Simulation summary

## Ni2GeSi (Pmm2), (110) surface, 6.9 Å film
DFT-PBEsol results
density of states within about 0.2 eV of the Fermi energy: 0.368 states/eV per atom